Simulation summary

- polar orthorhombic (Pca21) ZrO2 with Y on 6.25% of the cation sites and H on 3.12% of the anion sites, stress-free, one quasi-random Zr30Y2O62H2 cell: LDA (remark: not checked against measurements) BH 219 GPa, shear modulus G (VRH) 104 GPa
- polar Pca2₁ phase of ZrO2 with 3.12 cat.% Sr and 6.25 cat.% Nb, stress-free, one quasi-random Zr29Nb2SrO64 cell: PBEsol (remark: not checked against measurements) BH 197 GPa, shear modulus G (VRH) 99 GPa
- tetragonal (P42/nmc) Hf0.5Zr0.5O2 co-doped with La on 6.25% and Gd on 6.25% of the cation sites, with compensating vacancies on 3.12% of the O sites, stress-free, one quasi-random Hf14Zr14La2Gd2O62 cell: r2SCAN+rVV10 (remark: not checked against measurements; the tetragonal cell is distorted, and is tetragonal only on average) BH 195 GPa, shear modulus G (VRH) 51 GPa
- polar orthorhombic Hf0.25Zr0.75O2 (space group 29) with cation-site Sc at 12.5% and compensating O vacancies on 3.12% of the O sublattice, stress-free, one quasi-random Zr21Hf7Sc4O62 cell: PBEsol (remark: not checked against measurements) BH 196 GPa, shear modulus G (VRH) 80 GPa
- polar orthorhombic ZrO2 (space group 29) with cation-site Tb at 18.8% and compensating O vacancies on 4.69% of the O sublattice, stress-free, one quasi-random Zr26Tb6O61 cell: PBEsol (remark: not checked against measurements; the polar phase is strongly distorted; a more distorted form of the stress-free polar phase is lower) BH 190 GPa, shear modulus G (VRH) 77 GPa
- polar Pca2₁ phase of HfO2 with 3.12 cat.% Y and 3.12 cat.% P, stress-free, one quasi-random Hf30YPO64 cell: PBEsol (remark: not checked against measurements) BH 202 GPa, shear modulus G (VRH) 100 GPa
- Hf0.5Zr0.5O2 in the polar orthorhombic Pca2_1 structure with Ca replacing 3.12% of the cations and O vacancies on 1.56% (compensating) and 1.56% (uncompensated) of the O sites, stress-free, one quasi-random Zr16Hf15CaO62 cell: LDA (remark: not checked against measurements) BH 228 GPa, shear modulus G (VRH) 105 GPa
- charge-compensated Eu-doped tetragonal HfO2 (P42/nmc) with Eu on 18.8% of cation sites and vacancies on 4.69% of O sites, stress-free, one quasi-random Hf26Eu6O61 cell: r2SCAN+rVV10 (remark: not checked against measurements; the tetragonal cell is distorted, and is tetragonal only on average; the atoms moved further after the cell was relaxed, which leaves some stress; nearer to cubic than to tetragonal) BH 209 GPa, shear modulus G (VRH) 88 GPa
- polar orthorhombic (Pca21) ZrO2 with Tm on 6.25% of the cation sites and compensating vacancies on 1.56% of the O sites, stress-free, one quasi-random Zr30Tm2O63 cell: r²SCAN (remark: not checked against measurements) BH 202 GPa, shear modulus G (VRH) 98 GPa
- monoclinic ZrO2 (P21/c) alloyed with Ca and W at 3.12% and 3.12% of the metal sites, respectively, stress-free, one quasi-random Zr30CaWO64 cell: r2SCAN+rVV10 (remark: not checked against measurements) BH 161 GPa, shear modulus G (VRH) 91 GPa
- polar orthorhombic (Pca21) HfO2 with V on 12.5% of the cation sites and N on 6.25% of the anion sites, stress-free, one quasi-random Hf28V4O60N4 cell: r²SCAN (remark: not checked against measurements) BH 168 GPa, shear modulus G (VRH) 81 GPa
- polar orthorhombic Hf0.75Zr0.25O2 (space group 29) with cation-site Ca at 3.12% and compensating O vacancies on 1.56% of the O sublattice, stress-free, one quasi-random Hf23Zr8CaO63 cell: r2SCAN+rVV10 (remark: not checked against measurements) BH 219 GPa, shear modulus G (VRH) 110 GPa
- gallium and vanadium co-doped tetragonal-phase ZrO2 (P42/nmc), at 9.38% and 9.38% of cation sites, respectively, stress-free, one quasi-random Zr26Ga3V3O64 cell: r2SCAN+rVV10 (remark: not checked against measurements; the tetragonal cell is distorted, and is tetragonal only on average) BH 150 GPa, shear modulus G (VRH) 52 GPa
- polar orthorhombic Hf0.5Zr0.5O2 (space group 29) with cation-site Ho at 12.5% and compensating O vacancies on 3.12% of the O sublattice, stress-free, one quasi-random Hf14Zr14Ho4O62 cell: PBEsol (remark: not checked against measurements) BH 202 GPa, shear modulus G (VRH) 85 GPa
- monoclinic (P21/c) Hf0.5Zr0.5O2 with Sc on 12.5% of the cation sites and W on 6.25% of the cation sites, stress-free, one quasi-random Hf13Zr13Sc4W2O64 cell: r2SCAN+rVV10 (remark: not checked against measurements) BH 170 GPa, shear modulus G (VRH) 95 GPa